Calculated properties

## CoSc₇Cl₁₂ (cobalt scandium chloride) [R-3], (10-10) face, Cl termination above Cl, half a layer of Sc₂Cl₂, ScCl, Cl, ScCl and CoSc, from the bulk band edges
HSE06 results
valence band maximum below the vacuum level: 4.25 eV

## Y(BH4)3 [Fm-3c], Mg on Y's site
r2SCAN with HSE06 band edges results
trap level Et − Ev (+/-): 3.28 eV
trap depth Ec − Et (+/-): 2.62 eV

## Sr₂GaAlSe₅ (strontium gallium aluminum selenide) [Cmc2₁], Li incorporated on the Sr sublattice (Li(Sr)), site 4a at 0 0.12 0
r2SCAN+rVV10 with HSE06 band edges results
remark: further charges may be stable
ZPL energy for electron capture by the 0 charge state: 1.74 eV
lattice relaxation energy for electron capture by the 0 charge state: 0.77 eV
mean phonon energy of the q → q − 1 electron-capture transition with q = 0: 25 meV
lower bound on the electron–phonon coupling strength (Huang–Rhys S) for electron capture at defect charge 0: 30.4
classical NMP barrier (e⁻ capture, initial charge state 0): 0.30 eV
emission maximum assuming radiative electron capture by a center of charge 0: 0.97 eV

## CdIn4As4Se [R3m], As vacancy, site 3a at 0 0 0.05, in the growth that favours it most
r2SCAN+rVV10 with HSE06 band edges results
remark: further charges may be stable
defect formation energy at the valence band maximum (q = +3): 1.27 eV
defect formation energy at the valence band maximum (q = +2): 1.55 eV
defect formation energy at the valence band maximum (q = +1): 1.29 eV
defect formation energy at the valence band maximum (q = 0): 1.72 eV
defect formation energy at the valence band maximum (q = -1): 2.57 eV

## RbSmO₂ (rubidium samarium oxide) [R-3m], Eu incorporated on the Sm sublattice (Eu(Sm))
r2SCAN with HSE06 band edges results
remark: Its formation energy is below zero at every Fermi level, so either the crystal takes up this defect in bulk, or a competing phase that would limit it isn't listed
number of unpaired electrons outside 4f shells in charge state +2: 4
number of unpaired electrons outside 4f shells in charge state +1: 5
number of unpaired electrons outside 4f shells in charge state 0: 6
number of unpaired electrons outside 4f shells in charge state -1: 7

## SrSbTe2F [P4/nmm]
r2SCAN+rVV10 results
theoretical monolayer band gap: 0.00 eV

## zinc blende gallium(III) phosphide, interstitial Co (Coᵢ) diffusion, +1 charge state, unpaired electrons: 2
RPA+ on r2SCAN's orbitals results
migration barrier in all three dimensions: 0.64 eV

## Cu₃SbSe₃ [Pnma], Sb vacancy (V(Sb)), in the growth that favours it most
r2SCAN with HSE06 band edges results
defect formation energy at the valence band maximum (q = +1): 1.75 eV
defect formation energy at the valence band maximum (q = -3): 3.25 eV

## Ag2IrCl6 [R-3]
r2SCAN+rVV10 results
exfoliation energy: 15.9 meV/Å^2
exfoliation energy: 66 meV/atom
monolayer density of states at the Fermi level: 0.83 per eV per atom
work function of the layer: 6.72 eV

## chalcopyrite zinc tin phosphide, P antisite on the Sn site (P(Sn))
r2SCAN with HSE06 band edges results
emission bandwidth at room temperature for hole capture by a center of charge 0: 0.27 eV

## TeSeO₄ [Cc], (010) face, O termination above TeO₂
r2SCAN results
onset of empty surface states below the bulk CB edge: 0.10 eV
isotropic part of the surface stress tensor (positive for tension): -0.1 N/m

## Sr₃Co(CN)₃ [P6₃/m], (0001) face, Sr3Co(CN)3 termination above Sr3Co(CN)3, from the bulk band edges
HSE06 results
valence band maximum below the vacuum level: 2.82 eV

## CuGaTeSe [Cc], (11-1) face, Se termination above Ga, from the bulk band edges
r2SCAN+rVV10 results
valence band maximum below the vacuum level: 5.04 eV

## beta-HfMo2O8 [C2/c], N on O's site, site 8f at 0.13 0.46 0.66, in the growth that favours it most
r2SCAN with HSE06 band edges results
defect formation energy at the valence band maximum (q = +3): -1.17 eV
defect formation energy at the valence band maximum (q = +2): 0.20 eV
defect formation energy at the valence band maximum (q = -1): 6.24 eV

## TaRuRhZn intermetallic [F-43m], (111) face, Ru termination above Ta
r2SCAN results
electron work function: 4.28 eV

## La4N2Se3 [C2/c], N vacancy, in the growth that favours it most
r2SCAN+rVV10 with HSE06 band edges results
remark: further charges may be stable
defect formation energy at the valence band maximum (q = +3): -4.06 eV
defect formation energy at the valence band maximum (q = +2): -2.99 eV
defect formation energy at the valence band maximum (q = +1): -0.90 eV

## diiron silicide (Fe₂Si) [P-3m1], isolated Sb solute atom
r2SCAN results
remark: it replaces Si; with a chemical potential of -0.39 eV for the replaced atom
solution energy relative to the elemental solute: 2.34 eV

## ZnMn2Se4 [Fd-3m], (111) surface, ending in Mn over Zn and, on the other side, ending in Zn over 3 Se
r2SCAN results
mean surface energy γ: 0.57 J/m2
mean surface stress (fxx + fyy)/2 (tension positive): -0.3 N/m

## Cd₄Te₃Se [Pmm2], Se antisite on the Cd site (Se(Cd)), site 1a at 0 0 0
r2SCAN+rVV10 with HSE06 band edges results
remark: further charges may be stable
number of unpaired electrons in the +1 charge state: 1
number of unpaired electrons in the 0 charge state: 0.00
number of unpaired electrons in the -2 charge state: 0.00

## Ni₆Si₂B [P-62m], (11-20) face, 2 Ni termination above Si₂B
r2SCAN results
electron work function: 4.80 eV

## BaGa₂Si₂O₈ [C2/c], hole self-trapping
r2SCAN results
polaron binding energy: 1.00 eV
level energy relative to the VBM (E − E_VBM): 2.69 eV
strain energy of the distorted lattice: 1.69 eV

## sillimanite (Al2SiO5) [Pnma], Co on Al's site, site 4a at 0 0 0
r2SCAN with HSE06 band edges results
trap level Et − Ev (+/0): 1.24 eV
trap depth Ec − Et (+/0): 5.83 eV
trap level Et − Ev (0/-): 3.44 eV
trap depth Ec − Et (0/-): 3.63 eV

## YAsSe [Pnma], neutral As vacancy, As-rich
r2SCAN results
formation energy before geometry optimization: 1.61 eV
ΔM_tot: 0.0 μ_B

## h-boron nitride, B–C defect pair (B(N)–C(N))
HSE06 results
pairing energy for (B(N)–C(N))⁰ from B(N)⁰ + C(N)⁰ (positive if bound): 0.68 eV
pairing energy for (B(N)–C(N))⁻ from B(N)⁰ + C(N)⁻ (positive if bound): 0.08 eV
pairing energy for (B(N)–C(N))²⁻ from B(N)⁻ + C(N)⁻ (positive if bound): -1.20 eV